| Crystal | System | Functional | Remark | Proportion of the band due to the named motion [%] |
|---|---|---|---|---|
| α-cristobalite SiO2(101) with 4.9 single silanols per nm² | band of the Hf-O stretch of OH bonded to Hf (mixed with the bend of OH bonded to Hf; the higher in wavenumber of 2 such; one mode per cell) at the reacting site before the step Hf-O-H* + HfCl4 → Hf-O-HfCl3* + HCl (earlier: HfCl4 binds at O-H and loses Cl as HCl, then H2O replaces the grafted group's Cl with OH, releasing HCl (three times)), 1.6 nm² cell | r2SCAN+rVV10 | less sure, as it couples to atoms that were held | 51 |